First-principles data

At the DFT (PBEsol) level, Ti diffusion in bulk hcp Ru (remark: the same calculation in r2SCAN missed its lab check) shows an E$_{m}$ of the substitutional Ti–Ru vacancy pair of 2.35 eV.